When a C atom (in C11H13Hf; bonded to H, 2 C and Hf; one of 10 alike) of the adsorbed product of the step O-H* + HfCp2Me2 → O-Hf(C5H5)2Me* + CH4 on (101) surface of α-cristobalite SiO₂ with a single-silanol density of 4.9 nm⁻² (surface coverage 0.61 nm⁻²) is calculated with PBEsol ΔSCF on r2SCAN+rVV10 geometries (remark: its lab check passed, but had no case like this; the product may have lower forms), the C 1s core-electron binding energy (CEBE) from the adsorbate-free substrate's vacuum level on a scale anchored to one measured line is 290.21 eV.